compound	space group	method	result	observed
K2S8SnU3	R3m	r2SCAN+rVV10	ΔEf -1.50 eV per atom	-
Ca2LaO6Ru	P-1	DFT-r2SCAN	Vzz at the La nucleus -7.75 ×10²¹ V/m²; La quadrupolar asymmetry parameter ηQ 0.24; La quadrupolar coupling magnitude 38.6 MHz; frequency of the uppermost La NQR line 8.22 MHz	-
LaPdScTe3	P2_1/m	r2SCAN+rVV10	electronic DOS at the Fermi energy 0.055 per eV per atom	-
ordered Mg0.5Cd0.5Se0.5S0.5	P3m1	r2SCAN+rVV10	incompressibility 56 GPa	-
germanium(II) oxide (GeO)	P2_12_12_1	DFT-r2SCAN	energy offset between the first and second valence bands 0.00 eV	-
LuAlO3	Pnma	r2SCAN shifted to the HSE06 gap	static refractive index n(0) 1.92; high-frequency dielectric constant 3.69; n(589 nm) 1.94; double refraction at long wavelengths 0.030; 589 nm birefringence 0.032; Vd 65	refractive index = 1.94 (single crystal, at 365 nm, Ce-activated)
CoCu2Ga	P4/mmm	DFT-r2SCAN	incompressibility 158 GPa	-
MgPd2Pt4	C2/m	DFT-r2SCAN	color coordinate L* 87; colour parameter a* 1; b* 3; chroma in the CIE L*a*b* colour space 3	-